Relaxed structures from a DFT study of an O vacancy holding one H in amorphous In2O3 (in cells of 150 atoms)

They can include metastable forms and reference structures, such as a clean host or a free molecule. Learned potentials proposed many of the starting structures, and made any amorphous part.

A periodic cell (HIn60O89, charge +1), relaxed in r2SCAN:
150
Lattice="12.608 0 0 0 12.608 0 0 0 12.608" pbc="T T T"
O 11.088 7.293 0.25
In 7.561 9.143 0.253
O 2.288 3.114 0.463
O 4.264 11.22 0.52
O 9.542 0.154 0.587
In 11.972 5.382 0.635
In 11.089 1.574 0.833
O 4.13 5.37 0.841
O 6.839 0.689 0.973
O 2.873 8.118 0.993
In 6.044 6.334 1.074
O 8.249 6.947 1.149
In 10.683 11.026 1.325
O 12.045 3.309 1.536
In 8.402 4.526 1.511
O 12.2 12.527 1.494
In 4.602 3.26 1.575
In 4.521 9.378 1.59
O 9.145 9.608 1.556
O 1.865 10.925 1.779
O 9.384 2.637 1.92
O 1.221 5.645 1.869
In 1.085 8.986 1.881
O 6.551 10.054 1.862
In 10.079 7.744 2.057
In 5.397 12.214 2.068
In 1.406 3.458 2.334
In 8.392 0.821 2.392
O 6.35 4.476 2.357
In 3.199 6.385 2.534
O 11.076 5.845 2.566
O 5.128 7.537 2.592
O 11.726 9.157 2.588
O 4.484 1.462 2.702
In 1.005 12.218 3.078
O 3.248 4.137 3.2
O 9.64 11.786 3.227
In 10.763 3.754 3.25
In 8.041 10.247 3.327
O 4.39 10.724 3.256
O 1.452 1.618 3.46
O 1.697 7.806 3.538
O 8.858 4.869 3.648
O 7.023 12.306 3.6
In 0.265 6.175 3.732
O 9.415 8.29 4.038
O 0.087 4.065 4.102
O 10.872 1.924 4.43
In 6.829 4.4 4.424
O 12.308 11.218 4.412
In 3.458 1.47 4.51
O 7.789 2.477 4.497
In 5.6 7.907 4.578
O 3.935 6.49 4.71
In 11.436 9.132 4.753
O 2.348 12.101 4.899
O 6.915 9.62 5.036
In 9.453 6.403 5.054
In 10.618 12.326 5.082
In 0.37 2.267 5.236
O 7.044 6.492 5.184
O 11.54 6.968 5.164
In 4.178 11.031 5.246
In 6.869 0.83 5.359
O 5.224 3.483 5.393
In 3.341 4.579 5.361
O 1.51 5.86 5.602
In 2.32 7.839 5.599
O 4.889 0.381 5.656
O 4.155 8.963 5.728
In 9.412 2.605 5.774
O 2.441 2.67 5.891
O 10.176 10.354 5.978
O 8.866 0.353 6.098
O 10.288 4.565 6.073
O 0.643 9.198 6.088
In 0.862 11.414 6.224
O 12.281 0.587 6.356
In 8.205 10.241 6.547
In 12.371 5.396 6.694
O 0.083 3.329 7.017
O 7.349 4.579 7.194
O 9.118 6.618 7.254
In 7.023 6.65 7.316
O 6.692 1.474 7.449
O 4.132 11.071 7.409
In 5.683 3.385 7.498
O 3.791 4.482 7.535
O 9.48 2.485 7.848
O 2.546 8.004 7.841
In 4.341 9.141 7.941
O 7.168 11.445 7.912
O 11.948 7.043 7.953
In 5.177 0.11 8.064
In 9.323 4.615 8.121
O 5.226 7.199 8.121
In 11.623 2.008 8.246
In 2.151 3.105 8.159
O 8.177 8.865 8.15
O 1.241 10.939 8.176
In 8.588 0.541 8.313
In 0.577 8.89 8.305
O 1.333 5.166 8.5
In 10.092 7.994 8.519
O 3.374 1.197 8.592
In 3.184 6.141 8.646
O 10.691 0.245 8.672
O 11.295 9.571 9.24
O 0.819 1.804 9.255
O 11.148 4.12 9.269
In 1.793 12.484 9.432
O 5.524 3.119 9.507
O 5.459 9.424 9.747
In 7.561 10.156 9.72
In 12.422 5.85 9.804
O 8.53 4.771 10.076
O 8.768 11.896 10.087
O 5.449 0.121 10.204
H 6.175 5.801 10.167
O 0.75 7.824 10.214
In 10.976 11.528 10.212
O 10.543 6.953 10.293
O 2.727 3.462 10.355
In 5.761 7.452 10.534
In 4.206 1.862 10.645
O 3.487 6.682 10.692
O 2.887 10.293 10.847
In 10.016 3.356 10.914
O 0.304 11.928 10.853
O 8.318 2.103 11.014
In 6.814 3.628 10.986
O 7.923 8.173 10.953
In 4.856 10.992 11.181
O 2.514 0.656 11.382
In 1.11 2.379 11.363
In 11.64 8.648 11.355
O 11.626 2.133 11.52
In 2.355 8.353 11.494
O 0.63 5.046 11.595
In 8.963 6.376 11.604
O 6.96 10.805 11.669
In 7.859 0.184 11.824
In 2.795 4.901 11.898
O 10.582 10.35 11.912
O 5.187 2.875 12.22
In 1.696 11.415 12.349
O 7.224 5.075 12.415
O 5.619 8.109 12.54
O 0.715 9.374 12.459
O 9.991 4.698 12.574

A periodic cell (HIn60O89, charge +1), relaxed in HSE06:
150
Lattice="12.608 0 0 0 12.608 0 0 0 12.608" pbc="T T T"
O 11.096 7.306 0.269
In 7.565 9.154 0.251
O 2.236 3.109 0.457
O 4.293 11.2 0.515
O 9.542 0.165 0.587
In 11.974 5.399 0.651
O 4.113 5.363 0.84
In 11.076 1.592 0.85
O 6.841 0.655 0.96
O 2.88 8.129 1.014
In 6.033 6.325 1.074
O 8.266 6.893 1.178
In 10.663 11.036 1.322
In 8.41 4.563 1.518
O 12.136 12.548 1.543
In 4.598 3.266 1.58
O 12.031 3.321 1.553
In 4.537 9.374 1.596
O 9.145 9.6 1.559
O 1.821 10.954 1.744
O 9.363 2.646 1.93
O 1.22 5.637 1.901
In 1.086 9.004 1.888
O 6.56 10.035 1.858
In 10.081 7.74 2.066
In 5.382 12.229 2.059
In 1.396 3.459 2.34
O 6.357 4.474 2.348
In 8.381 0.822 2.371
In 3.186 6.388 2.529
O 11.082 5.846 2.573
O 5.131 7.528 2.592
O 11.73 9.16 2.596
O 4.463 1.466 2.69
In 0.976 12.227 3.065
O 3.244 4.121 3.192
O 4.399 10.736 3.238
O 9.611 11.792 3.217
In 10.76 3.758 3.25
In 8.027 10.264 3.319
O 1.431 1.614 3.462
O 1.671 7.81 3.537
O 7.016 12.329 3.588
O 8.87 4.865 3.672
In 0.259 6.17 3.745
O 9.436 8.252 4.045
O 0.077 4.066 4.11
O 10.857 1.954 4.449
In 6.823 4.398 4.405
O 12.296 11.231 4.406
In 3.429 1.456 4.492
O 7.768 2.499 4.54
In 5.586 7.883 4.579
O 3.904 6.487 4.683
In 11.428 9.128 4.747
O 2.336 12.085 4.884
O 6.946 9.583 5.02
In 9.464 6.393 5.079
In 10.605 12.34 5.058
In 0.363 2.28 5.241
O 7.01 6.462 5.191
O 11.546 6.96 5.179
In 4.167 11.035 5.221
In 6.863 0.832 5.355
O 5.229 3.543 5.418
In 3.339 4.578 5.357
O 4.88 0.385 5.611
O 1.507 5.864 5.615
In 2.305 7.843 5.587
O 4.138 8.963 5.691
In 9.401 2.629 5.784
O 2.441 2.675 5.87
O 10.153 10.372 5.922
O 8.874 0.394 6.078
O 10.28 4.579 6.123
O 0.628 9.204 6.091
In 0.844 11.419 6.206
O 12.278 0.592 6.333
In 8.214 10.197 6.542
In 12.377 5.4 6.706
O 0.089 3.334 7.027
O 7.354 4.535 7.244
In 6.986 6.564 7.309
O 9.069 6.628 7.281
O 6.665 1.457 7.44
O 4.202 11.052 7.371
In 5.672 3.369 7.51
O 3.778 4.476 7.552
O 2.552 8.01 7.827
O 9.489 2.477 7.856
In 4.352 9.13 7.913
O 7.212 11.449 7.881
O 11.943 7.034 7.966
In 5.166 0.108 8.057
In 9.323 4.611 8.149
O 5.215 7.203 8.05
O 1.272 10.953 8.146
In 11.62 2.016 8.244
In 2.144 3.118 8.169
O 8.271 8.932 8.2
In 8.619 0.519 8.269
In 0.587 8.902 8.305
O 1.336 5.172 8.519
In 10.106 7.976 8.546
O 3.366 1.202 8.576
In 3.18 6.152 8.64
O 10.713 0.245 8.676
O 11.319 9.564 9.243
O 0.811 1.808 9.251
O 11.144 4.123 9.292
In 1.78 12.507 9.4
O 5.536 3.114 9.524
O 5.485 9.417 9.721
In 7.573 10.199 9.705
In 12.43 5.862 9.814
O 8.538 4.763 10.098
H 6.238 5.874 10.067
O 8.775 11.932 10.081
O 5.403 0.094 10.18
O 0.758 7.841 10.203
In 10.995 11.514 10.196
O 10.553 6.956 10.316
O 2.707 3.435 10.373
In 5.798 7.478 10.543
In 4.206 1.855 10.638
O 3.49 6.659 10.686
O 0.327 11.911 10.831
In 10.024 3.366 10.937
O 2.925 10.229 10.877
In 6.814 3.611 11.013
O 7.942 8.169 10.996
O 8.33 2.13 11.089
In 4.87 10.972 11.179
O 2.521 0.63 11.358
In 1.119 2.323 11.371
In 11.653 8.643 11.369
In 2.359 8.308 11.507
O 11.64 2.153 11.553
O 0.642 5.145 11.621
In 8.96 6.369 11.611
O 6.977 10.807 11.648
In 7.888 0.189 11.825
In 2.776 4.881 11.898
O 10.622 10.365 11.911
O 5.168 2.86 12.228
In 1.721 11.367 12.304
O 7.206 5.08 12.41
O 5.634 8.095 12.542
O 0.735 9.34 12.462
O 9.993 4.709 12.583

A periodic cell (HIn60O89, charge +1), relaxed in r2SCAN:
150
Lattice="12.608 0 0 0 12.608 0 0 0 12.608" pbc="T T T"
O 11.041 7.261 0.237
In 7.505 9.277 0.224
O 2.314 3.083 0.482
O 4.234 11.248 0.498
O 9.515 0.147 0.585
In 11.951 5.355 0.629
In 11.09 1.542 0.817
O 4.12 5.364 0.922
O 6.816 0.758 0.987
In 6.014 6.374 1.05
O 8.231 6.678 1.142
O 2.868 8.115 1.052
In 10.652 11.002 1.31
O 12.056 3.291 1.515
O 9.105 9.531 1.54
O 12.176 12.499 1.512
In 4.589 3.243 1.567
In 8.529 4.569 1.62
In 4.496 9.418 1.623
O 1.855 10.902 1.791
O 9.428 2.624 1.93
O 1.208 5.632 1.873
In 1.064 8.973 1.904
O 6.536 10.168 1.851
In 10.057 7.698 2.058
In 5.396 12.232 2.054
O 6.461 4.451 2.195
In 1.413 3.443 2.341
In 8.382 0.846 2.398
O 11.049 5.787 2.543
In 3.195 6.397 2.575
O 5.148 7.563 2.605
O 11.694 9.125 2.58
O 4.482 1.468 2.701
In 0.993 12.192 3.091
O 3.25 4.11 3.212
O 9.644 11.774 3.196
In 10.812 3.691 3.272
In 8.041 10.286 3.31
O 4.369 10.776 3.257
O 1.445 1.592 3.454
O 1.669 7.79 3.564
O 7.028 12.329 3.596
O 8.912 4.792 3.733
In 0.251 6.153 3.733
O 9.403 8.221 4.022
O 0.108 4.039 4.112
In 6.819 4.358 4.356
O 12.309 11.168 4.422
In 3.455 1.438 4.506
O 10.878 1.91 4.47
O 7.788 2.451 4.472
In 5.639 7.89 4.593
O 3.954 6.455 4.714
In 11.427 9.101 4.756
O 2.336 12.083 4.913
O 6.937 9.634 4.963
O 7.04 6.389 5.102
In 9.43 6.381 5.1
In 10.616 12.302 5.076
In 0.383 2.227 5.249
O 11.533 6.944 5.167
In 4.162 11 5.263
In 6.859 0.817 5.362
O 5.229 3.455 5.352
In 3.336 4.55 5.359
O 1.508 5.831 5.595
In 2.323 7.802 5.628
O 4.877 0.357 5.665
O 4.126 8.925 5.668
In 9.393 2.618 5.788
O 2.44 2.636 5.886
O 10.13 10.338 5.906
O 8.886 0.401 6.075
O 10.297 4.571 6.139
O 0.662 9.162 6.141
In 0.86 11.376 6.242
O 12.29 0.55 6.35
In 8.172 10.15 6.549
In 12.389 5.367 6.705
H 6.292 8.341 6.943
O 0.088 3.3 7.025
O 7.349 4.56 7.184
In 6.932 6.608 7.272
O 9.056 6.679 7.28
O 6.679 1.463 7.441
O 4.228 10.954 7.41
In 5.679 3.361 7.472
O 3.788 4.445 7.51
O 9.474 2.483 7.882
O 2.701 7.926 7.863
In 4.567 8.989 7.885
O 7.182 11.453 7.88
In 5.17 0.063 8.043
O 12.025 7.024 7.959
In 2.158 3.073 8.146
In 9.31 4.648 8.124
O 1.31 10.935 8.187
In 8.609 0.511 8.262
In 11.614 1.99 8.251
O 8.497 9.091 8.288
In 0.722 8.871 8.36
O 1.359 5.13 8.52
In 10.219 8.008 8.493
O 10.723 0.188 8.625
O 3.374 1.185 8.575
O 5.318 6.815 8.669
In 3.232 6.049 8.766
O 0.813 1.8 9.264
O 11.135 4.128 9.276
O 11.452 9.559 9.293
In 1.792 12.488 9.448
O 5.511 3.169 9.492
O 5.524 9.414 9.74
In 7.591 10.238 9.736
In 12.447 5.82 9.814
O 8.511 4.814 10.072
O 8.772 12.017 10.114
O 5.428 0.127 10.187
O 0.819 7.756 10.243
In 10.995 11.516 10.21
O 10.57 6.951 10.283
O 2.735 3.466 10.367
In 4.223 1.877 10.623
In 5.782 7.425 10.659
O 3.517 6.622 10.828
In 9.993 3.361 10.9
O 2.88 10.251 10.868
O 0.311 11.944 10.893
In 6.766 3.758 10.968
O 7.905 8.235 10.996
O 8.25 2.244 11.159
In 4.837 10.98 11.152
O 2.53 0.667 11.377
In 1.105 2.386 11.36
In 11.664 8.632 11.357
O 11.606 2.138 11.51
O 0.612 4.972 11.611
In 8.937 6.434 11.553
In 2.383 8.32 11.552
O 6.634 5.738 11.709
O 6.943 10.905 11.651
In 7.826 0.28 11.829
O 10.559 10.328 11.902
In 2.805 4.872 11.955
O 5.193 2.955 12.202
In 1.733 11.404 12.361
O 0.715 9.344 12.475
O 9.867 4.699 12.55
O 5.578 8.253 12.595

A periodic cell (HIn60O89, charge +1), relaxed in HSE06:
150
Lattice="12.608 0 0 0 12.608 0 0 0 12.608" pbc="T T T"
O 11.025 7.262 0.24
In 7.511 9.281 0.208
O 2.27 3.084 0.482
O 4.257 11.229 0.495
O 9.523 0.16 0.57
In 11.954 5.366 0.648
In 11.086 1.56 0.838
O 4.107 5.355 0.921
O 6.824 0.714 0.966
In 6.009 6.361 1.035
O 8.227 6.658 1.134
O 2.876 8.126 1.067
In 10.636 11.011 1.299
O 12.047 3.3 1.54
O 9.104 9.529 1.538
O 12.122 12.515 1.549
In 4.579 3.243 1.568
In 8.537 4.574 1.639
In 4.523 9.407 1.614
O 6.548 10.171 1.829
O 1.815 10.933 1.758
O 1.213 5.625 1.903
In 1.074 8.991 1.912
O 9.418 2.619 1.953
In 5.386 12.236 2.044
In 10.063 7.7 2.061
O 6.469 4.449 2.194
In 8.378 0.834 2.364
In 1.407 3.443 2.354
O 11.063 5.793 2.55
In 3.19 6.401 2.567
O 5.166 7.553 2.595
O 11.705 9.119 2.582
O 4.464 1.464 2.688
In 0.963 12.197 3.08
O 3.25 4.083 3.208
O 4.389 10.764 3.243
O 9.623 11.779 3.181
In 10.817 3.698 3.28
In 8.023 10.313 3.291
O 1.424 1.585 3.46
O 1.656 7.794 3.564
O 7.027 12.361 3.584
O 8.926 4.797 3.741
In 0.256 6.151 3.747
O 9.435 8.175 4.023
O 0.105 4.041 4.126
In 6.815 4.373 4.346
O 12.299 11.167 4.412
In 3.427 1.419 4.488
O 10.873 1.934 4.485
O 7.769 2.494 4.537
In 5.637 7.872 4.582
O 3.932 6.452 4.678
In 11.421 9.093 4.744
O 6.974 9.6 4.937
O 2.332 12.058 4.893
O 7.022 6.378 5.121
In 9.453 6.369 5.12
In 10.61 12.306 5.059
O 11.551 6.936 5.18
In 4.161 10.996 5.241
In 0.379 2.233 5.262
In 6.856 0.83 5.359
O 5.239 3.523 5.382
In 3.338 4.549 5.356
O 4.872 0.358 5.62
O 1.515 5.837 5.61
In 2.322 7.807 5.616
O 4.135 8.915 5.654
In 9.398 2.628 5.798
O 2.443 2.639 5.869
O 10.112 10.341 5.86
O 8.893 0.421 6.06
O 0.66 9.165 6.141
O 10.288 4.577 6.175
In 0.853 11.375 6.221
O 12.289 0.538 6.319
In 8.178 10.118 6.536
In 12.397 5.374 6.713
H 6.313 8.352 6.939
O 0.09 3.306 7.036
O 7.33 4.587 7.281
In 6.932 6.616 7.279
O 9.051 6.683 7.294
O 6.65 1.454 7.429
O 4.279 10.947 7.371
In 5.677 3.369 7.485
O 3.774 4.444 7.528
O 2.708 7.935 7.85
O 7.218 11.452 7.847
O 9.465 2.485 7.884
In 4.569 8.99 7.878
In 5.152 0.07 8.03
O 12.02 7.014 7.971
In 8.63 0.5 8.231
In 2.158 3.084 8.159
In 9.297 4.648 8.152
O 1.325 10.947 8.163
In 11.601 2.036 8.283
O 8.532 9.111 8.294
In 0.722 8.883 8.353
O 1.362 5.132 8.544
In 10.223 7.995 8.513
O 3.355 1.187 8.562
O 10.738 0.225 8.651
O 5.311 6.842 8.669
In 3.225 6.067 8.759
O 0.805 1.812 9.267
O 11.123 4.122 9.302
O 11.456 9.555 9.288
In 1.772 12.509 9.42
O 5.519 3.135 9.501
O 5.54 9.416 9.725
In 7.586 10.26 9.703
In 12.452 5.832 9.822
O 8.524 4.811 10.11
O 8.773 12.028 10.091
O 5.378 0.097 10.161
O 0.819 7.78 10.227
In 11.008 11.506 10.191
O 10.578 6.955 10.297
O 2.722 3.441 10.389
In 4.219 1.863 10.623
In 5.802 7.429 10.653
O 3.494 6.602 10.825
In 9.991 3.368 10.933
O 2.91 10.201 10.898
O 0.327 11.921 10.869
In 6.754 3.749 10.977
O 7.909 8.213 11.008
O 8.25 2.259 11.196
In 4.849 10.961 11.153
O 2.526 0.645 11.36
In 1.117 2.345 11.371
In 11.672 8.63 11.365
O 11.622 2.165 11.546
O 0.614 5.055 11.634
In 8.951 6.429 11.571
In 2.379 8.288 11.562
O 6.963 10.901 11.622
O 6.602 5.725 11.697
In 7.853 0.277 11.817
O 10.594 10.341 11.897
In 2.785 4.86 11.955
O 5.181 2.933 12.211
In 1.748 11.366 12.322
O 0.725 9.308 12.481
O 9.874 4.697 12.576
O 5.593 8.245 12.588

A periodic cell (HIn60O89, charge +1), relaxed in r2SCAN:
150
Lattice="12.608 0 0 0 12.608 0 0 0 12.608" pbc="T T T"
O 10.974 7.28 0.227
In 7.49 9.299 0.19
O 4.154 11.242 0.41
O 9.487 0.178 0.549
O 2.257 3.086 0.473
In 11.959 5.381 0.628
O 6.771 0.833 0.882
In 11.079 1.555 0.872
O 4.106 5.402 0.925
In 6.007 6.426 1.071
O 2.898 8.141 1.052
O 8.245 6.71 1.189
In 10.617 11.024 1.306
O 12.027 3.327 1.52
O 9.064 9.558 1.546
In 4.571 3.31 1.621
In 8.498 4.598 1.602
In 4.514 9.439 1.631
O 12.113 12.52 1.579
O 6.493 10.281 1.738
O 1.778 10.922 1.768
O 9.405 2.666 1.891
O 1.206 5.663 1.866
In 1.047 8.982 1.889
In 5.335 12.308 1.942
In 10.026 7.725 2.095
O 6.434 4.474 2.207
In 8.328 0.916 2.334
In 1.392 3.484 2.338
O 11.047 5.817 2.517
In 3.207 6.448 2.592
O 11.669 9.127 2.578
O 4.448 1.515 2.678
O 5.182 7.614 2.656
O 4.291 10.905 3.142
O 9.59 11.84 3.145
In 0.962 12.21 3.1
O 3.231 4.14 3.233
In 7.972 10.399 3.242
In 10.784 3.735 3.279
O 1.426 1.631 3.44
O 1.647 7.806 3.54
O 6.963 12.421 3.496
O 8.909 4.807 3.701
In 0.227 6.189 3.72
O 9.359 8.201 4.042
O 0.089 4.081 4.114
O 10.866 1.922 4.435
O 7.759 2.479 4.421
In 6.807 4.386 4.379
O 12.263 11.155 4.432
In 3.427 1.51 4.489
O 3.944 6.494 4.729
In 5.644 7.906 4.747
In 11.337 9.103 4.77
O 6.809 9.773 4.8
O 2.282 12.136 4.888
In 10.547 12.266 5.041
In 9.365 6.38 5.116
In 0.352 2.253 5.216
O 7.059 6.342 5.178
O 11.503 6.944 5.165
In 4.136 11.075 5.157
In 6.826 0.845 5.302
O 5.204 3.475 5.385
In 3.342 4.602 5.39
O 3.969 9.048 5.545
O 4.848 0.413 5.61
O 1.502 5.859 5.599
In 2.284 7.838 5.6
In 9.362 2.606 5.754
O 9.944 10.326 5.812
O 2.415 2.697 5.898
O 8.854 0.454 6.009
O 10.303 4.55 6.073
O 0.619 9.158 6.165
In 0.848 11.364 6.222
O 12.279 0.551 6.313
In 7.96 9.911 6.514
In 12.373 5.358 6.662
O 6.221 8.345 6.909
O 0.026 3.277 7.019
O 7.436 4.447 7.15
O 9.089 6.651 7.31
O 4.096 11.089 7.341
O 6.678 1.457 7.408
In 5.696 3.361 7.499
In 6.952 6.512 7.468
O 3.826 4.539 7.562
In 4.511 9.167 7.793
O 7.128 11.41 7.829
O 9.548 2.414 7.868
O 2.777 7.917 7.851
In 5.171 0.085 8.006
In 9.403 4.589 8.046
O 12.052 7.002 7.955
In 11.636 1.789 8.118
In 2.124 3.052 8.123
In 8.611 0.424 8.168
O 1.298 10.937 8.168
O 8.657 9.2 8.315
In 0.749 8.871 8.368
O 10.723 0.006 8.516
O 3.37 1.23 8.549
O 1.278 5.061 8.487
In 10.261 7.994 8.488
In 3.057 6.048 8.788
O 0.777 1.758 9.24
O 11.52 9.528 9.329
O 11.05 4.173 9.355
In 1.804 12.468 9.431
O 5.563 3.174 9.534
H 7.614 5.482 9.672
O 5.516 9.36 9.675
In 7.588 10.252 9.684
In 12.422 5.813 9.818
O 8.421 5.003 9.937
O 8.762 12.066 10.082
O 5.4 0.118 10.153
O 0.919 7.699 10.201
In 11.012 11.486 10.203
O 2.698 3.459 10.337
O 10.617 6.97 10.292
In 5.926 7.351 10.545
In 4.198 1.868 10.579
O 3.599 6.567 10.761
O 2.882 10.21 10.784
In 10.062 3.287 10.941
O 0.337 11.912 10.893
O 7.977 8.247 11.012
In 6.689 3.688 11.149
In 4.838 10.935 11.088
O 8.263 2.317 11.171
O 2.537 0.661 11.342
In 1.102 2.349 11.351
In 11.706 8.638 11.354
O 11.628 2.061 11.543
In 2.46 8.284 11.537
O 0.609 4.992 11.609
O 6.933 10.906 11.584
In 9.061 6.54 11.671
In 7.825 0.286 11.779
O 6.75 5.664 11.806
O 10.577 10.33 11.908
In 2.82 4.836 11.952
O 5.044 2.973 12.226
In 1.808 11.372 12.331
O 0.764 9.284 12.445
O 9.852 4.704 12.491
O 5.601 8.22 12.515

A periodic cell (HIn60O89, charge +1), relaxed in HSE06:
150
Lattice="12.608 0 0 0 12.608 0 0 0 12.608" pbc="T T T"
O 10.972 7.294 0.232
In 7.5 9.293 0.171
O 4.177 11.221 0.407
O 9.492 0.187 0.534
O 2.174 3.082 0.462
In 11.963 5.396 0.648
O 6.78 0.786 0.862
In 11.065 1.582 0.876
O 4.093 5.374 0.926
In 6.002 6.407 1.038
O 2.913 8.151 1.059
O 8.247 6.7 1.183
In 10.604 11.036 1.291
O 12.009 3.339 1.543
O 9.068 9.563 1.539
In 4.561 3.309 1.649
In 8.501 4.606 1.605
In 4.54 9.424 1.623
O 12.062 12.543 1.6
O 6.504 10.273 1.711
O 1.739 10.951 1.738
O 9.383 2.657 1.907
O 1.225 5.649 1.894
In 1.062 8.997 1.895
In 5.323 12.308 1.931
In 10.037 7.732 2.092
O 6.439 4.464 2.206
In 8.326 0.897 2.297
In 1.38 3.481 2.348
O 11.073 5.837 2.524
In 3.213 6.452 2.58
O 5.203 7.596 2.637
O 11.689 9.128 2.584
O 4.429 1.501 2.674
O 4.32 10.887 3.131
O 9.57 11.84 3.132
In 0.925 12.218 3.083
O 3.227 4.093 3.24
In 7.952 10.421 3.214
In 10.786 3.748 3.28
O 1.399 1.623 3.448
O 1.648 7.805 3.534
O 6.964 12.453 3.489
O 8.928 4.813 3.688
In 0.241 6.188 3.729
O 9.408 8.171 4.041
O 0.085 4.085 4.12
O 10.867 1.94 4.437
In 6.802 4.416 4.365
O 12.248 11.172 4.429
In 3.39 1.487 4.473
O 7.74 2.536 4.502
O 3.944 6.478 4.692
In 5.658 7.878 4.74
In 11.34 9.093 4.76
O 6.872 9.717 4.778
O 2.271 12.113 4.863
In 10.531 12.265 5.025
In 9.38 6.375 5.12
In 4.122 11.068 5.134
In 0.347 2.268 5.223
O 7.085 6.329 5.196
O 11.526 6.932 5.175
In 6.812 0.875 5.298
O 5.232 3.552 5.436
In 3.351 4.597 5.395
O 3.981 9.038 5.515
O 4.839 0.414 5.568
O 1.52 5.866 5.609
In 2.296 7.841 5.585
In 9.381 2.609 5.753
O 9.957 10.327 5.801
O 2.418 2.696 5.889
O 8.852 0.469 5.992
O 10.285 4.554 6.087
O 0.631 9.166 6.154
In 0.834 11.372 6.203
O 12.274 0.561 6.306
In 7.984 9.914 6.497
In 12.386 5.378 6.667
O 6.207 8.331 6.888
O 0.027 3.294 7.018
O 9.115 6.668 7.307
O 4.142 11.078 7.298
O 6.644 1.464 7.403
O 7.395 4.529 7.353
In 5.692 3.386 7.541
In 6.997 6.575 7.54
O 3.805 4.534 7.593
O 2.797 7.919 7.837
In 4.523 9.164 7.781
O 7.16 11.422 7.788
O 9.545 2.424 7.856
In 5.147 0.095 7.991
O 12.044 7.009 7.955
In 8.614 0.436 8.143
In 11.631 1.805 8.105
In 2.115 3.064 8.137
In 9.417 4.606 8.055
O 1.311 10.947 8.14
In 0.743 8.885 8.349
O 8.63 9.179 8.31
O 10.716 0.038 8.534
O 3.34 1.225 8.539
O 1.274 5.07 8.502
In 10.258 8.001 8.507
In 3.044 6.064 8.793
O 0.758 1.757 9.23
O 11.511 9.542 9.31
O 11.057 4.182 9.363
In 1.778 12.48 9.405
O 5.55 3.132 9.574
In 7.571 10.287 9.641
O 5.533 9.389 9.652
H 7.646 5.339 9.787
In 12.425 5.838 9.818
O 8.551 5.065 9.979
O 5.341 0.085 10.122
O 8.745 12.084 10.054
O 0.914 7.745 10.17
In 11.02 11.483 10.181
O 10.65 7.006 10.306
O 2.66 3.423 10.361
In 6.008 7.344 10.502
In 4.162 1.838 10.578
O 3.514 6.521 10.781
O 2.902 10.168 10.813
In 10.037 3.33 10.944
O 0.342 11.89 10.87
O 8.011 8.227 11.031
In 4.847 10.912 11.087
O 8.254 2.332 11.2
In 6.622 3.616 11.229
O 2.514 0.632 11.329
In 1.086 2.299 11.35
In 11.718 8.649 11.353
In 2.454 8.252 11.538
O 11.612 2.106 11.561
O 0.6 5.1 11.63
O 6.952 10.898 11.559
In 9.103 6.544 11.69
In 7.849 0.275 11.768
O 6.756 5.588 11.814
O 10.611 10.351 11.898
In 2.765 4.821 11.962
O 4.997 2.884 12.27
In 1.816 11.335 12.298
O 9.874 4.709 12.523
O 5.632 8.185 12.479
O 0.774 9.249 12.454
